Computed values

InCaClBr2 in Cmcm, #63, (100) surface, 8.5 Å thick
functional: HSE06
electron affinity: 2.56 eV

SiAsS in P-1, #2, isolated sheet, 4 ML
functional: LDA
remark: doubtful: the cell may not be fully relaxed
electron affinity: 4.23 eV